Crystal  Symmetry  Functional  ε1 at 633 nm  ε″(633 nm)
SrCa14Mg  P4/mmm  r²SCAN  -9.7  4.1
BaMg3Ga2  Immm  r²SCAN  2.6  32
ScPt2Ga  I4/mmm  r²SCAN  -1.1  20
Mg12RhCu6  Im-3  r²SCAN  -22  16
ScCrRh2  P4/mmm  r²SCAN  -3.1  23
Ru3Sn7  Im-3m  r²SCAN  11  11
W6B4C  Pbam  r²SCAN  1.8  36
TaW6Mo5  Immm  r²SCAN  0.57  26
Mg6IrZn12  R-3  r²SCAN  -19  23
NiAl6Si2  P-62m  r²SCAN  0.76  45
NiCu5Zn6  Cmmm  r²SCAN  -12  7.4
SrPd6Al12  R-3m  r²SCAN  1.3  29
Sc8Ge3Se4S  R-3m  r²SCAN  5.8  13
In2Bi  Immm  r2SCAN+rVV10  -26  20
Mg2AgSn  P2_1/m  r²SCAN  -5.8  25
La3SnO  C2/m  r2SCAN+rVV10  0.34  15
Y4RuIr3  I4/mmm  r²SCAN  -7.1  10
YZn4Ga2  Cmmm  r²SCAN  -1.3  32
Ba2Au6AlBi  R-3m  r²SCAN  -4.3  18
NiSiAsP2  Cm  r²SCAN  13  14
La2AgGa7  P-4m2  r²SCAN  -2.1  29
Rh3PdSn4  Pm  r²SCAN  0.04  19
MgPtIn5  P4/mmm  r²SCAN  -30  23
Co2NiAl  I-4m2  r²SCAN  -2.8  17
UOs2  P6_3/mmc  r²SCAN  0.56  37
Sc4P3Te  P6_3/mmc  r²SCAN  9.3  9.2
LaAuN  P4/nmm  r²SCAN  6.0  10
Pd2ZrAl  P6_3/mmc  r²SCAN  11  11
SrPd2GaGe  P4/nmm  r²SCAN  -11  9.9
CeFe3B2  Cmmm  r²SCAN  -0.87  24
Hf2Nb2Au  I4/mmm  r²SCAN  0.62  25
Hf2ZnSb  P2_1/m  r²SCAN  5.8  16